Calculated properties

ωB97M-V//ωB97X-D3(BJ) run on gas-phase ion-pair formation e⁻ + PdCl2(tmeda) → PdCl(tmeda)⁺ + Cl⁻ + e⁻, tmeda: tetramethylethylenediamine (remark: not checked against measurements) finished: thermochemical threshold energy at 0 K = 6.13 eV
r2SCAN-D4//ωB97X-D3(BJ) run on gas-phase dissociative electron attachment e⁻ + GaMe2(iPr-amd) → GaMe(iPr-amd)⁻ + CH3, iPr-amd: N,N'-diisopropylacetamidinato (remark: not checked against measurements) finished: thermochemical threshold energy at 0 K = 2.25 eV
ωB97M-V//ωB97X-D3(BJ) run on fragmentation of the vapor-phase tetrahydrofuran complex TiCl4(C4H8O) on electron capture into Cl⁻ and TiCl3(C4H8O), thf: tetrahydrofuran (remark: not checked against measurements) finished: thermochemical threshold energy at 0 K = -0.73 eV
B2GP-PLYP-D3(BJ)//ωB97X-D3(BJ) run on the gas-phase ion-pair formation e⁻ + La(vinyl)3 → La(vinyl)2⁺ + C2H3⁻ + e⁻ (remark: not checked against measurements) finished: thermochemical threshold energy at 0 K = 7.56 eV